Calculated properties

formula  system  method  remark  solution energy (against bulk Al) [eV]
an extra Al atom in amorphous MoN  relaxed from the largest voids, mean over sites  RPBE on r2SCAN geometries  not checked against measurements; a learned potential made the glass  -0.90